DFT results

At the r2SCAN level, orthorhombic beryllium silicon nitride(010) (Pna21, no. 33) shows a semi-local DFT ionization potential (IP) of 7.04 eV and a depth of the conduction band minimum below the vacuum level in semilocal DFT of 1.24 eV.

At the r²SCAN+rVV10 level, the (100) facet of U2B2O8(SeO3) (P-1, no. 2) shows a semi-local DFT ionization potential (IP) of 7.33 eV and a depth of the conduction band minimum below the vacuum level in semilocal DFT of 5.53 eV.

At the r2SCAN level, orthorhombic barium metasilicate(001) shows a semi-local DFT ionization potential (IP) of 5.52 eV and a depth of the conduction band minimum below the vacuum level in semilocal DFT of 0.16 eV.

According to r2SCAN, the (11-20) surface of Ca3WO6 (R3) (against: GaN) (remark: a learned potential puts a cut that couldn't be used 0.31 J/m² lower) has a semi-local DFT ionization potential (IP) of 6.62 eV and a depth of the conduction band minimum below the vacuum level in semilocal DFT of 2.64 eV.

At the r²SCAN+rVV10 level, the (100) surface of LiBiTiO4 (P2/c) (against: CdTe) shows a semi-local DFT ionization potential (IP) of 4.92 eV and a depth of the conduction band minimum below the vacuum level in semilocal DFT of 2.18 eV.

At the r2SCAN level, LaBiO4(11-1) (P2/c, no. 13) (remark: about 0.3 eV less on a face of like energy) shows a semi-local DFT ionization potential (IP) of 7.06 eV and a depth of the conduction band minimum below the vacuum level in semilocal DFT of 5.64 eV.

At the r²SCAN+rVV10 level, Mg4CdTe5(210) (I-4, no. 82) (against: water) shows a semi-local DFT ionization potential (IP) of 6.05 eV and a depth of the conduction band minimum below the vacuum level in semilocal DFT of 3.38 eV.

At the r²SCAN+rVV10 level, the (010) surface of Bi2SF4 (Cmc21) shows a semi-local DFT ionization potential (IP) of 7.59 eV and a depth of the conduction band minimum below the vacuum level in semilocal DFT of 5.14 eV.